Simulation summary

We ran HSE06 on a Ge dangling bond (backed by three O) with added H near the interface of nitrided GeO2 on Ge(001) (at a depth of 5.1 Å in amorphous GeO$_{2}$ from interface 1) (remark: one site in one model; the defect moves or rebonds away from this site; a lower structure may be missing; not checked against measurements) and found that its binding energy referenced to a single H atom in vacuum (p-type limit with E$_{F}$ at the Ge VBM, positive for exothermic binding) is 3.20 eV and its E$_{bind}$ (isolated H atom reference, E$_{F}$ = E$_{V}$ + E$_{g}$/2 of Ge, > 0 if bound) is 3.53 eV. We ran PBE0-D3(BJ)//ωB97X-D3(BJ) on the gas-phase ion-pair formation e⁻ + c-C6H12 → C6H11⁺ (SMILES [CH]1CCCCC1) + H⁻ + e⁻ (parent molecule: cyclohexane) (remark: not checked against measurements) and found that its thermodynamic threshold energy at 0 K is 10.43 eV. When the reaction SiF3CH3* → SiF2CH3* + F* on Si-terminated hexagonal MoSi2(10-11) is calculated with optB88-vdW//rev-vdW-DF2 (remark: the same calculation in rev-vdW-DF2 missed its lab check), the activation energy (E$_{a}$) relative to the adsorbed reactant state is 1.19 eV and the E$_{TS}$ − E(gas-phase reactant) is 0.78 eV. We ran PBEsol on ScAl$_{3}$ [Pm$\bar{3}$m, No. 221] (Cu3Au-type (L1_2), tensile loading in the [110] direction, zero transverse and shear stresses) (remark: not checked against measurements) and found that its engineering strain corresponding to the ideal tensile strength is 17.5 %.